Computed values

1. SnInMn [P4/mbm]: MACE-MPA-0 (machine-learned potential) VRH shear modulus G 30.50 GPa, E_Hill 75.37 GPa, elastic constant C11 89.51 GPa, elastic constant C12 35.13 GPa, elastic constant C13 29.42 GPa, elastic constant C33 66.29 GPa
2. BiIrTh [F-43m]: PET-MAD-S 1.6+D3(BJ) (machine-learned potential) VRH shear modulus G 32.55 GPa, E_Hill 89.33 GPa, elastic constant C11 182.7 GPa, elastic constant C12 83.34 GPa, elastic constant C44 24.37 GPa, Poisson's ratio (Hill) 0.372
3. LaCsTe2 [R3m]: SevenNet-0 (machine-learned potential) VRH shear modulus G 7.18 GPa, E_Hill 19.10 GPa, elastic constant C11 33.04 GPa, elastic constant C12 16.79 GPa, elastic constant C13 11.57 GPa, elastic constant C33 25.66 GPa
4. Ga3AlZn2Se8 [R-3m]: MACE-MPA-0+D3(BJ) (machine-learned potential) VRH shear modulus G 28.68 GPa, E_Hill 76.67 GPa, max. Γ phonon freq. (computed cell) 322.5 1/cm, mixing enthalpy with respect to Fd-3m ZnGa2Se4 and Fd-3m ZnAl2Se4 -1.134 meV/atom, Poisson's ratio (Hill) 0.337, polycrystalline P-wave velocity 4.587 km s⁻¹
5. Ag4GeSb3Te8 [R-3m]: MACE-MPA-0 (machine-learned potential) VRH shear modulus G 16.88 GPa, E_Hill 45.04 GPa, elastic constant C11 71.76 GPa, elastic constant C12 32.35 GPa, elastic constant C13 34.58 GPa, elastic constant C33 61.44 GPa
6. Ga2La6BC [Cm]: SevenNet-0 (machine-learned potential) VRH shear modulus G 9.10 GPa, E_Hill 25.17 GPa, max. Γ phonon freq. (computed cell) 319.4 1/cm, Poisson's ratio (Hill) 0.383, polycrystalline P-wave velocity 2.857 km s⁻¹, polycrystalline transverse sound velocity 1.246 km s⁻¹
7. Al3FeLa3Si2 [P-62m]: PET-OMat-S (machine-learned potential) VRH shear modulus G 54.27 GPa, E_Hill 131.6 GPa, elastic constant C11 122.4 GPa, elastic constant C12 34.80 GPa, elastic constant C13 56.10 GPa, elastic constant C33 159.9 GPa
8. SrZnO2 [P3121]: MACE-MPA-0 (machine-learned potential) VRH shear modulus G 29.28 GPa, E_Hill 79.05 GPa, elastic constant C11 132.2 GPa, elastic constant C12 79.48 GPa, elastic constant C13 63.45 GPa, elastic constant C33 118.3 GPa
9. RuMoV [P4/nmm]: MACE-MPA-0 (machine-learned potential) VRH shear modulus G 99.24 GPa, E_Hill 267.1 GPa, elastic constant C11 409.9 GPa, elastic constant C12 220.1 GPa, elastic constant C13 226.7 GPa, elastic constant C33 438.4 GPa
10. Mn2Li3NaBr4Cl4 [Pm]: PBEsol VRH shear modulus G 12.98 GPa, E_Hill 32.53 GPa, max. Γ phonon freq. (computed cell) 313.8 1/cm, largest local magnetic moment (spin contribution) 4.444 Bohr magnetons, mixing enthalpy with respect to Pmm2 Li2MnBr2Cl2 and Pmm2 Na2MnBr2Cl2 -0.430 meV/atom, Poisson's ratio (Hill) 0.253
11. ZnInF6 [R-3]: SevenNet-0 (machine-learned potential) VRH shear modulus G 13.24 GPa, E_Hill 28.03 GPa, elastic constant C11 25.26 GPa, elastic constant C12 -7.00 GPa, elastic constant C13 8.43 GPa, elastic constant C33 38.12 GPa
12. Co4TaNbTi2Si4 [Pmm2]: PET-OMat-S (machine-learned potential) VRH shear modulus G 53.57 GPa, E_Hill 145.7 GPa, max. Γ phonon freq. (computed cell) 433.4 1/cm, Poisson's ratio (Hill) 0.359, polycrystalline P-wave velocity 5.740 km s⁻¹, polycrystalline transverse sound velocity 2.688 km s⁻¹
13. ordered YSi1.5Ge1.5 [C2/m]: PET-OMat-S (machine-learned potential) VRH shear modulus G 45.16 GPa, E_Hill 113.6 GPa, Poisson's ratio (Hill) 0.258, polycrystalline P-wave velocity 5.272 km s⁻¹, polycrystalline transverse sound velocity 3.013 km s⁻¹, Θ_D (elastic) 367.0 K
14. Al2S2Te [I41md]: PET-OMAD-S+D3(BJ) (machine-learned potential) VRH shear modulus G 23.67 GPa, E_Hill 55.84 GPa, elastic constant C11 66.52 GPa, elastic constant C12 1.36 GPa, elastic constant C13 16.81 GPa, elastic constant C33 59.06 GPa
15. CoFe6 [R-3]: EAM (force field) VRH shear modulus G 77.78 GPa, E_Hill 203.4 GPa, elastic constant C11 310.4 GPa, elastic constant C12 122.0 GPa, elastic constant C13 95.05 GPa, elastic constant C33 340.1 GPa
16. AuAgMg4Ba2Si2 [Amm2]: PET-MAD-S 1.6 (machine-learned potential) VRH shear modulus G 26.98 GPa, E_Hill 67.34 GPa, max. Γ phonon freq. (computed cell) 291.6 1/cm, mixing enthalpy with respect to I4mm BaMg2AuSi and I4mm BaMg2AgSi 0.947 meV/atom, Poisson's ratio (Hill) 0.248, polycrystalline P-wave velocity 4.050 km s⁻¹
17. GaCu2LaGe [P4/nmm]: PET-OMAD-S (machine-learned potential) VRH shear modulus G 39.04 GPa, E_Hill 102.2 GPa, elastic constant C11 140.9 GPa, elastic constant C12 54.67 GPa, elastic constant C13 72.20 GPa, elastic constant C33 123.1 GPa
18. ScRbGeBr6 [P312]: PBEsol VRH shear modulus G 4.93 GPa, E_Hill 13.17 GPa, elastic constant C11 27.25 GPa, elastic constant C12 15.49 GPa, elastic constant C13 9.69 GPa
19. InSbO3 [R3m]: MACE-MPA-0 (machine-learned potential) VRH shear modulus G 15.28 GPa, E_Hill 42.45 GPa, elastic constant C11 133.5 GPa, elastic constant C12 83.27 GPa, elastic constant C13 26.86 GPa, elastic constant C33 78.05 GPa
20. SnZnCs2Te4 [I-42m]: PET-MAD-S 1.6 (machine-learned potential) VRH shear modulus G 10.29 GPa, E_Hill 25.97 GPa, elastic constant C11 29.34 GPa, elastic constant C12 11.43 GPa, elastic constant C13 7.47 GPa, elastic constant C33 56.60 GPa
21. Co3Fe [P-3m1]: SevenNet-l3i5 (machine-learned potential) VRH shear modulus G 102.8 GPa, E_Hill 262.3 GPa, elastic constant C11 345.0 GPa, elastic constant C12 156.4 GPa, elastic constant C13 87.80 GPa, elastic constant C33 400.9 GPa
22. CrNbB8 [C2/m]: PET-OMat-S (machine-learned potential) VRH shear modulus G 199.0 GPa, E_Hill 470.5 GPa, max. Γ phonon freq. (computed cell) 898.1 1/cm, mixing enthalpy with respect to Immm CrB4 and Immm NbB4 51.00 meV/atom, Poisson's ratio (Hill) 0.182, polycrystalline P-wave velocity 10.57 km s⁻¹
23. MoCS [Cmc21]: PET-OMat-S (machine-learned potential) VRH shear modulus G 133.6 GPa, E_Hill 332.6 GPa, Poisson's ratio (Hill) 0.245, polycrystalline P-wave velocity 7.774 km s⁻¹, polycrystalline transverse sound velocity 4.518 km s⁻¹, Θ_D (elastic) 654.7 K
24. Fe3GaCu4S8 [C2]: MACE-MPA-0 (machine-learned potential) (remark: not the ground state) VRH shear modulus G 16.84 GPa, E_Hill 45.91 GPa, max. Γ phonon freq. (computed cell) 323.5 1/cm, Poisson's ratio (Hill) 0.363, polycrystalline P-wave velocity 4.303 km s⁻¹, polycrystalline transverse sound velocity 1.995 km s⁻¹
25. Pb3Se2S [Cmcm]: PBEsol VRH shear modulus G 23.85 GPa, E_Hill 62.27 GPa, max. Γ phonon freq. (computed cell) 184.4 1/cm, mixing enthalpy with respect to P63/mmc PbS and P63/mmc PbSe 4.912 meV/atom, Poisson's ratio (Hill) 0.306, polycrystalline P-wave velocity 3.249 km s⁻¹
26. TiCu2MgS4 [I-4]: r2SCAN VRH shear modulus G 21.51 GPa, E_Hill 59.03 GPa, elastic constant C11 96.81 GPa, elastic constant C12 64.78 GPa, elastic constant C13 68.51 GPa, elastic constant C33 97.05 GPa
27. GaPdLa [P-6m2]: MACE-MPA-0 (machine-learned potential) VRH shear modulus G 14.55 GPa, E_Hill 40.66 GPa, elastic constant C11 96.13 GPa, elastic constant C12 81.30 GPa, elastic constant C13 50.67 GPa, elastic constant C33 68.61 GPa
28. W2AlGe3 [Amm2]: PET-OMAD-S (machine-learned potential) VRH shear modulus G 125.2 GPa, E_Hill 304.5 GPa, max. Γ phonon freq. (computed cell) 344.5 1/cm, mixing enthalpy with respect to I4/mmm WGe2 and I4/mmm WAl2 -48.74 meV/atom, Poisson's ratio (Hill) 0.216, polycrystalline P-wave velocity 5.506 km s⁻¹
29. Sn3Sc4Y2O2 [I4/mmm]: MACE-MPA-0 (machine-learned potential) VRH shear modulus G 50.15 GPa, E_Hill 125.0 GPa, elastic constant C11 134.7 GPa, elastic constant C12 64.23 GPa, elastic constant C13 44.90 GPa, elastic constant C33 161.4 GPa
30. Cu16Ta4CdMg3 [P-43m]: PET-OMAD-S (machine-learned potential) VRH shear modulus G 58.38 GPa, E_Hill 153.7 GPa, max. Γ phonon freq. (computed cell) 347.2 1/cm, mixing enthalpy with respect to F-43m MgTaCu4 and F-43m CdTaCu4 -1.617 meV/atom, Poisson's ratio (Hill) 0.317, polycrystalline P-wave velocity 4.672 km s⁻¹
31. CuPt7Ni [Imm2]: SevenNet-l3i5 (machine-learned potential) VRH shear modulus G 60.29 GPa, E_Hill 166.0 GPa, max. Γ phonon freq. (computed cell) 195.3 1/cm, mixing enthalpy with respect to I4/mmm Ni8Cu and I4/mmm Pt8Cu -11.45 meV/atom, Poisson's ratio (Hill) 0.377, polycrystalline P-wave velocity 4.065 km s⁻¹
32. FeCo6Ni2 [Immm]: SevenNet-l3i5 (machine-learned potential) VRH shear modulus G 82.95 GPa, E_Hill 207.1 GPa, Poisson's ratio (Hill) 0.248, polycrystalline P-wave velocity 5.266 km s⁻¹, polycrystalline transverse sound velocity 3.048 km s⁻¹, Θ_D (elastic) 454.4 K